Simulation summary

crystal; space group; system; theory; remark; isotropic ¹⁷O hyperfine coupling a [MHz]; axial ¹⁷O hyperfine coupling b (A∥ = a + 2b) [MHz]
monoclinic HfO2; P21/c; Mg on Hf's site next to Si on Hf's site, charge -1, spin 1/2, about C1 symmetry, nucleus: O with 1 Si at 1.72 Å and 1 Hf at 2.20 Å, with the most spin; r²SCAN on HSE06 geometries; "this charge is never the stable one; in a test radical the isotropic part was over 25% off the all-electron value"; -93.6; -84.0